O-covered Ir(111) (0.25 ML, fcc sites, 2×2), surface Ir atom (bonded to O and 9 Ir, and to N of the adsorbate; 1.1 Å below the adsorbate-free surface's top heavy atom) beside intact adsorbed aniline, surface coverage 0.98 nm⁻² | RPBE ΔSCF on r2SCAN+rVV10 geometries (remark: its lab check passed, but had no case like this; a bond of the surface opens) | Fermi-referenced Ir 4f7/2 XPS binding energy calibrated to a single measured peak 60.91 eV | iridium 4f7/2 core-electron binding energy shift (ΔCEBE) from the same level in the substrate 0.11 eV
the transition state of the gas-phase silylation SiH3N(CH3)2 + SiH2Cl2 → SiH3SiHCl2 + HN(CH3)2, singlet path | ωB97X-D3(BJ) | breaking silicon–nitrogen bond distance 1.84 Å | MBO(Si–N) for the breaking bond 0.80 | breaking hydrogen–silicon bond distance 2.17 Å | MBO(H–Si) for the breaking bond 0.28 | r_Si–Si (bond being formed) 3.46 Å | Mayer bond order of the nascent Si–Si bond 0.17
amorphous form of Ga<sub>2</sub>O<sub>3</sub>, O atom (bonded to 3 Ga; 3.54 Å from the defect) (the higher in coupling of 2 such) at interstitial H (charge +1; as a hydroxyl; nearest metals Ga at 2.4 Å, Ga at 2.5 Å, Ga at 2.8 Å, Ga at 3.3 Å and Ga at 3.3 Å) | HSE06 on r2SCAN geometries (remark: such values missed their lab check; a learned potential made the glass; includes a lasting rearrangement of the glass) | ¹⁷O NMR quadrupolar coupling parameter C_Q 6.04 MHz
Si segregant at the coincidence interface between Rh(111) and β-Si<sub>3</sub>N<sub>4</sub>(0001), one solute atom per 1.56 nm², with Si<sub>3</sub>N<sub>4</sub> strained 2% and 2% to fit a 25:3 surface-cell match at 30° rotation | GGA-PBEsol (remark: the same calculation in r2SCAN missed its lab check; an idealized interface, with no sites tried inside the Si3N4) | Rice-Wang ΔW<sub>sep</sub> per solute, solute retained on the cleaved Rh surface (< 0 embrittling) 0.24 eV
vapor-phase ligand metathesis of CuCl with Si<sub>2</sub>H<sub>6</sub> giving CuH and SiH<sub>3</sub>SiH<sub>2</sub>Cl | PBE0-D3(BJ)//ωB97X-D3(BJ) (remark: not checked against measurements; the saddle lies below the separated products) | activation enthalpy ΔH‡ at 298 K for the singlet pathway from isolated reactants -1.8 kJ mol⁻¹
the gas-phase dissociation SiH2(NMe3) → SiH2 + NMe3 | CCSD(T)//ωB97X-D3(BJ) (remark: not checked against measurements) | BDE(0 K) 1.42 eV
amorphous oxide with a metal composition of In:Ga:Zn = 1:1:4, O atom (bonded to 1 In, 1 Ga and 1 Zn; 3.95 Å from the defect) at interstitial H (charge -1; as a hydroxyl; nearest metals In at 2.4 Å, Zn at 2.5 Å, In at 2.6 Å, Zn at 2.6 Å and Ga at 3.5 Å) | HSE06 on r2SCAN geometries (remark: such values missed their lab check; a learned potential made the glass; it may ionize in a larger cell; metals trap two of the electrons, and in HSE06 such forms are almost never as stable as charge +1) | ¹⁷O NMR quadrupolar coupling parameter C_Q 4.59 MHz
the reaction Mo(N(CH3)2)2* → Mo(N(CH3)2)* + N(CH3)2* on Mo(321) | rev-vdW-DF2 (remark: this method puts whole depositions too far uphill) | ΔE of reaction with adsorbates at infinite separation -0.42 eV
SnO<sub>2</sub> anatase, I41/amd phase, no external stress | r2SCAN+rVV10 (remark: not checked against measurements) | O contribution to the valence band maximum 0.96 | CBM Sn fraction 0.57 | CBM O fraction 0.43
the reaction CH3C(CH)(O)O* → CH3C(O)O* + CH* on Ru(10-11) | harmonic transition-state theory on rev-vdW-DF2 (remark: this method missed its lab check on barriers) | log10(k<sub>f</sub>/s⁻¹) at 200 °C 11.0 | log10(k<sub>f</sub>/s⁻¹) at 300 °C 11.4 | log10(k<sub>f</sub>/s⁻¹) at 400 °C 11.7 | log10 k<sub>b</sub> (s⁻¹ per site, unit coverages) at 300 °C -3.3
Al<sub>8</sub>Mo<sub>3</sub> with an amorphous structure, melt-quenched, static structure | LDA + Kubo-Greenwood on PBEsol geometries (remark: the same calculation in r2SCAN missed its lab check on glasses; a learned potential made the glass) | ρ(T → 0) 272 μΩ-cm
reactant-side complex along the gas-phase abstraction path from In(CH<sub>3</sub>)<sub>3</sub> + OH to In(CH<sub>2</sub>)(CH<sub>3</sub>)<sub>2</sub> + H<sub>2</sub>O, 2S+1 = 2 | PBE0-D3(BJ)//ωB97X-D3(BJ) (remark: not checked against measurements) | enthalpy relative to the separated reactants at 298 K -140.1 kJ mol⁻¹
otherwise H-covered Si(001)-2×1, band of the skeletal bend at B bonded to two Cl and Si (mixed with the skeletal bend at Si bonded to B and three Si; motion of the slab's own bonds; one mode per cell) at the reacting site after the step BCl3(g) → BCl2* + Cl* (at the two atoms of one dimer (bare Si and bare Si)), 2.4 nm² cell | rev-vdW-DF2 (remark: the product may have lower forms) | harmonic frequency 409 1/cm
monoclinic HfO<sub>2</sub> in P2<sub>1</sub>/c, No. 14, Re replacing Hf, total magnetic moment 2 μB for q = -1 and 3 μB for q = -2 | HSE06 (remark: a lower electronic state was found; one charge is never the lowest (negative U); the spin is unsure; one vibration describes it poorly; from an extrapolated curve; such values missed their lab check) | S (q = -2, from the q = -1 geometry) 160
cadmoselite (CdSe), Li replacing Cd | r2SCAN+rVV10 | Q<sub>Bader</sub>(Li), q = -1 0.88 e
ZnInGaO<sub>4</sub> in R3m, No. 160, Ir replacing Ga | DD-RSH-CAM (remark: spin-orbit coupling matters here, and is left out; less sure for a partly filled d or f shell; the host's gap may be too wide) | charge-state transition level (+2/+1) referenced to the VBM 1.63 eV | charge-state transition level (+2/+1) under the CBM 2.84 eV | charge-state transition level (+1/0) referenced to the VBM 2.72 eV | charge-state transition level (+1/0) under the CBM 1.74 eV | charge-state transition level (0/−1) referenced to the VBM 4.19 eV | charge-state transition level (0/−1) under the CBM 0.28 eV